Compound  Space group  System  Method  Nearest-neighbour distance dNN of Re (neighbour: P), charge +2 [Å]  Displacement of Re from the lattice site in charge state +2 [Å]  Nearest-neighbour distance dNN of Re (neighbour: P), charge +1 [Å]  Displacement of Re from the lattice site in charge state +1 [Å]  Nearest-neighbour distance dNN of Re (neighbour: P), charge 0 [Å]  Displacement of Re from the lattice site in charge state 0 [Å]
Al3InP4  P-43m, No. 215  Re replacing In (Re_In), atomically ordered alloy  HSE06  2.31  0.03  2.31  0.02  2.31  0.01